Calculated properties

We ran band alignment in G0W0 (on r2SCAN's bands) on the Al1 Bi1 O6 Te1 (0001) surface in P312, #149 and found that its G0W0 ionization potential of the most stable surface is 6.33 eV and its depth of the G0W0 quasiparticle conduction band edge below the vacuum level is 1.74 eV.
We ran band alignment in G0W0 (on r2SCAN's bands) on the O8 Sn1 Ti3 (10-1) surface in P2, #3 and found that its G0W0 ionization potential of the most stable surface is 9.47 eV and its G0W0 electron affinity of the most stable surface is 5.28 eV.
We ran band alignment in G0W0 (on r2SCAN's bands) on the (110) surface of jadeite (NaAlSi2O6) in C2/c, #15 and found that its G0W0 ionization potential of the most stable surface is 10.00 eV and its G0W0 electron affinity of the most stable surface is 0.76 eV.
When the (11-1) surface of Mg2Si2As3P in C2 is calculated with band alignment in G0W0 (on r2SCAN's bands), the G0W0 ionization potential of the most stable surface is 6.10 eV and the depth of the G0W0 quasiparticle conduction band edge below the vacuum level is 3.99 eV.
When the Ba1 O3 Si1 (100) surface in P2_1/c, #14 is calculated with band alignment in G0W0 (on r2SCAN's bands) (remark: about 1.5 eV less on a face of like energy), the G0W0 ionization potential of the most stable surface is 8.31 eV and the G0W0 electron affinity of the most stable surface is 0.58 eV.
We ran band alignment in G0W0 (on r2SCAN's bands) on the Mg3 Te4 Zn1 (110) surface in I-42m, #121 and found that its G0W0 ionization potential of the most stable surface is 6.97 eV and its depth of the G0W0 quasiparticle conduction band edge below the vacuum level is 3.30 eV.
When the B3 Dy1 Mg4 O10 (010) surface in Cm, #8 is calculated with band alignment in G0W0 (on r2SCAN's bands) (remark: from the mean of two faces 1.0 eV apart; a learned potential puts a cut that couldn't be used 0.33 J/m² lower; the crystal distorts in a learned potential; 4f levels left out), the G0W0 ionization potential of the most stable surface is 9.01 eV and the G0W0 electron affinity of the most stable surface is 1.58 eV.
When the Cd1 Te2 Zn1 (110) surface in I-42d, #122 is calculated with band alignment in G0W0 (on r2SCAN's bands), the G0W0 ionization potential of the most stable surface is 6.24 eV and the depth of the G0W0 quasiparticle conduction band edge below the vacuum level is 4.18 eV.